{"formula": "F at the Σ3 (111)[1-10] symmetric tilt grain boundary (coherent twin) in fcc Rh", "case": "substituting for Rh, 3.2 solute atoms per nm²", "xc": "r²SCAN", "shortest F-Rh distance [Å]": 2.31, "Bader charge of the F solute [e]": -0.69, "expansion normal to the boundary, relative to the clean one [Å]": -0.04}